At the DFT-PBEsol level, Ta3TiMn8Ga4 (Pm-3m) shows a formation energy of -0.2 eV per atom.